We ran PBEsol on a 2D slab of S1 Te3 V2 and found that its electronic density of states near the Fermi level (within about 0.2 eV) is 0.674 states/eV per atom, its DOS spin polarization near EF is -14.30 % and its highest spin magnetic moment among all atomic sites is 0.713 Bohr magnetons.
We ran PBEsol on Fe2 La1 O6 Sr1 (space group P4/mmm) (spins alternating (001) planes) and found that its theoretical density is 6.519 g/cm3 and its average nearest-neighbor distance is 2.055 Å.
We ran PBEsol on Ga1 Sn2 (space group Fm-3m) and found that its C11 is 57.12 GPa, its C12 is 46.28 GPa and its C44 is -5.46 GPa.
When Ge1 Ni4 Si3 (space group Cmc21) (on the lattice of Pt4GeSi3) is calculated with PBEsol, the average nearest-neighbor distance is 2.397 Å and the mean distance d_avg of the 10 nearest atoms from the Ni site is 2.688 Å.
When Ba2 I2 O1 (space group Cmmm) (-1% uniaxial strain along [010]) is calculated with HSE06@PBE, the calculated direct gap Eg,dir is 3.612 eV.
When C2 Nb1 Ti1 (space group P-6m2) is calculated with PBE (remark: without LO-TO splitting), the highest optical phonon frequency at Γ is 676 1/cm.
We ran LDA on Gd1 La1 O2 Se1 (space group P3m1) (on the lattice of LaGdO2S) and found that its magnetic moment per atom is 1.40 μB per atom.
When Cs2CdPbBr6 (space group Fm-3m) is calculated with PBEsol, the directionally averaged hole effective mass (harmonic mean) is 0.517 m_e, the Voigt–Reuss–Hill shear modulus is 9.70 GPa, the modulus of elasticity (Hill average) is 25.82 GPa, the C11 is 49.68 GPa and the C12 is 13.27 GPa.